DFT results

- Sr₂MgAsPO₈ in R3m, No. 160: HSE06 onset of strong absorption (10 per μm) 6.964 eV, reflectance at 589 nm 7.210 %, refractive index at 589 nm 1.734, extinction coefficient at 589 nm 0.000, refractive index at 193 nm 2.033, extinction coefficient at 193 nm 0.047
- reidite (ZrSiO₄), at 4 gigapascals: r2SCAN onset of strong absorption (10 per μm) 4.998 eV, reflectance at 589 nm 12.16 %, refractive index at 589 nm 2.071, extinction coefficient at 589 nm 0.000, refractive index at 193 nm 2.639, extinction coefficient at 193 nm 0.479; vs experiment: ZrSiO4 (zircon, I41/amd) at ambient pressure: refractive index = 1.96
- tetragonal BaTiO₃, +1.8% shear, axes [100] and [001]: PBEsol onset of strong absorption (10 per μm) 2.808 eV, reflectance at 589 nm 22.40 %, refractive index at 589 nm 2.797, extinction coefficient at 589 nm 0.001, refractive index at 193 nm 2.158, extinction coefficient at 193 nm 0.731; vs experiment: unstrained BaTiO3 (P4mm): refractive index = 2.4 (average)
- RbKCdO2 in I4mm: r2SCANh onset of strong absorption (10 per μm) 3.902 eV, reflectance at 589 nm 9.176 %, refractive index at 589 nm 1.869, extinction coefficient at 589 nm 0.000, refractive index at 193 nm 1.385, extinction coefficient at 193 nm 1.341
- Al₅P₂As₃ in I-4m2, No. 119, at 1 gigapascals: r2SCAN onset of strong absorption (10 per μm) 3.630 eV, reflectance at 589 nm 25.97 %, refractive index at 589 nm 3.078, extinction coefficient at 589 nm 0.001, refractive index at 193 nm 1.490, extinction coefficient at 193 nm 2.981
- ZnHgV₂O₇ in C2, No. 5, ordered C2 structure with 100% unlike-atom pairs: r2SCAN onset of strong absorption (10 per μm) 3.075 eV, reflectance at 589 nm 18.42 %, refractive index at 589 nm 2.503, extinction coefficient at 589 nm 0.000, refractive index at 193 nm 1.800, extinction coefficient at 193 nm 1.517
- foordite SnNb₂O₆: HSE06 onset of strong absorption (10 per μm) 2.877 eV, reflectance at 589 nm 19.76 %, refractive index at 589 nm 2.601, extinction coefficient at 589 nm 0.000, refractive index at 193 nm 2.181, extinction coefficient at 193 nm 1.607
- HfOI₂ in R3m, No. 160, at 1 gigapascals: r2SCAN+D3(BJ) onset of strong absorption (10 per μm) 2.967 eV, reflectance at 589 nm 24.18 %, refractive index at 589 nm 2.929, extinction coefficient at 589 nm 0.124, refractive index at 193 nm 2.101, extinction coefficient at 193 nm 1.343
- La₂PbI₂ in R-3m, No. 166, (001)-plane biaxial strain: +1%: HSE06+D3 onset of strong absorption (10 per μm) 1.133 eV, reflectance at 589 nm 24.40 %, refractive index at 589 nm 2.425, extinction coefficient at 589 nm 1.048, refractive index at 193 nm 1.666, extinction coefficient at 193 nm 1.895
- Sc₂MnTeO₈ in Cmmm, No. 65, alternating spin-up and spin-down (110) planes: HSE06 onset of strong absorption (10 per μm) 3.570 eV, reflectance at 589 nm 15.12 %, refractive index at 589 nm 2.273, extinction coefficient at 589 nm 0.000, refractive index at 193 nm 2.055, extinction coefficient at 193 nm 0.815
- Cd₃Ga₃Si₂SbO₁₄ in P321, No. 150: GW (G0W0 from r2SCAN) onset of strong absorption (10 per μm) 5.482 eV, reflectance at 589 nm 7.851 %, refractive index at 589 nm 1.778, extinction coefficient at 589 nm 0.000, refractive index at 193 nm 2.011, extinction coefficient at 193 nm 0.289
- SrCuSeF in P4/nmm, +1.5% biaxial strain in the (001) plane: MS2 onset of strong absorption (10 per μm) 2.739 eV, reflectance at 589 nm 22.02 %, refractive index at 589 nm 2.758, extinction coefficient at 589 nm 0.159, refractive index at 193 nm 2.298, extinction coefficient at 193 nm 1.955
- YInCO in P6₃mc, No. 186: OFR2 onset of strong absorption (10 per μm) 2.796 eV, reflectance at 589 nm 28.34 %, refractive index at 589 nm 3.269, extinction coefficient at 589 nm 0.155, refractive index at 193 nm 2.233, extinction coefficient at 193 nm 1.969
- Hg₄Se₃S in P-1, No. 2: HSE12 onset of strong absorption (10 per μm) 3.386 eV, refractive index at 589 nm 2.914, extinction coefficient at 589 nm 0.000, refractive index at 193 nm 1.696, extinction coefficient at 193 nm 2.502
- NiAs-type BaO in P6₃/mmc, No. 194, under biaxial strain of -2.4% in the (11-20) plane, other dimensions fixed: LDA onset of strong absorption (10 per μm) 3.653 eV, reflectance at 589 nm 16.40 %, refractive index at 589 nm 2.361, extinction coefficient at 589 nm 0.000, refractive index at 193 nm 2.393, extinction coefficient at 193 nm 1.190; vs experiment: unstrained BaO (Fm-3m): refractive index = 1.98 (at 589 nm, made by fusion)
- SrCaMo₂O₈ in I-4, No. 82: r2SCAN onset of strong absorption (10 per μm) 4.372 eV, reflectance at 589 nm 13.83 %, refractive index at 589 nm 2.184, extinction coefficient at 589 nm 0.000, refractive index at 193 nm 2.092